Simulation summary

| Compound | Space group | Case | Functional | Energy difference ΔE with respect to the unstrained lattice [meV/atom] | Uniaxial stress (tension positive) [GPa] |
|---|---|---|---|---|---|
| Co$_{3}$Nb$_{2}$Pt | R-3m | uniaxial strain ∥ [1-100]: +2% | MACE-MPA-0 (machine-learned potential) | 3.639 | 4.233 |
| AsLa$_{2}$N | P4/mmm | uniaxial strain ∥ [110]: -1.2% | DFT (r2SCAN) | 2.006 | -2.130 |